Calculated properties

* gas-phase dissociation PhPO3H2 → C6H6O3P (SMILES [O]P(=O)(O)c1ccccc1) + H, parent molecule: phenylphosphonic acid: CCSD(T)//ωB97X-D3(BJ) (remark: not checked against measurements) D_0 4.91 eV
* gas-phase dissociation Hf(NMe2)3(SMe) → Hf(NMe2)3 + SMe: r2SCAN-D4//ωB97X-D3(BJ) (remark: not checked against measurements) D_0 3.97 eV
* gas-phase dissociation SiCl₂(py) → SiCl(py) + Cl, py: pyridine: CCSD(T)//ωB97X-D3(BJ) (remark: not checked against measurements) D_0 4.11 eV
* gas-phase dissociation SbH(tBu)2 → Sb(tBu)2 + H: ωB97M-V//ωB97X-D3(BJ) (remark: not checked against measurements) D_0 2.83 eV
* gas-phase dissociation Ru(CO)(tBu-dad) → Ru(CO) + tBu-dad, tBu-dad: 1,4-di-tert-butyl-1,4-diazabutadiene: B2GP-PLYP-D3(BJ)//ωB97X-D3(BJ) (remark: not checked against measurements; a ground state's spin is unsure) D_0 3.20 eV
* gas-phase dissociation MoCl4(thf)2 → MoCl4(thf) + THF, thf: tetrahydrofuran: r2SCAN-D4//ωB97X-D3(BJ) (remark: not checked against measurements) D_0 0.71 eV
* the gas-phase dissociation V(SiMe3)Cl3 → VCl3 + SiMe3: B2GP-PLYP-D3(BJ)//ωB97X-D3(BJ) (remark: not checked against measurements; spin-contaminated) D_0 1.63 eV
* gas-phase dissociation BCpMe2 → BMe2 + Cp: ωB97M-V//ωB97X-D3(BJ) (remark: not checked against measurements) D_0 3.69 eV
* the gas-phase dissociation Ru(vtms)(CO)4 → Ru(CO)4 + SiMe3(vinyl), vtms: vinyltrimethylsilane: r2SCAN-D4//ωB97X-D3(BJ) (remark: not checked against measurements) D_0 1.29 eV
* gas-phase dissociation Pt(OH)(acac) → Pt(acac) + OH, acac: acetylacetonato: r2SCAN-D4//ωB97X-D3(BJ) (remark: not checked against measurements) D_0 3.78 eV
* gas-phase dissociation NbCl5(NCMe) → NbCl4(NCMe) + Cl, NCMe: acetonitrile: ωB97M-V//ωB97X-D3(BJ) (remark: not checked against measurements) D_0 2.69 eV
* gas-phase dissociation Se(NEt2)(OH) → Se(OH) + NEt2: B2GP-PLYP-D3(BJ)//ωB97X-D3(BJ) (remark: not checked against measurements) D_0 2.24 eV
* the gas-phase dissociation IrCp(CO)(NCMe) → IrCp(CO) + MeCN, NCMe: acetonitrile: r2SCAN-D4//ωB97X-D3(BJ) (remark: not checked against measurements; a ground state's spin is unsure) D_0 1.87 eV
* the gas-phase dissociation WOCl4(thf) → WOCl3(thf) + Cl, thf: tetrahydrofuran: PBE0-D3(BJ)//ωB97X-D3(BJ) (remark: not checked against measurements) D_0 2.60 eV
* gas-phase dissociation Si(OMe)3(acac) → Si(OMe)3 + acac, acac: acetylacetonato: B2GP-PLYP-D3(BJ)//ωB97X-D3(BJ) (remark: not checked against measurements) D_0 4.44 eV
* reaction AsCl₂(NiPr₂)(g) → AsCl(NiPr₂)(g) + Cl(g): PBE0-D3(BJ)//ωB97X-D3(BJ) (remark: not checked against measurements) D_0 3.32 eV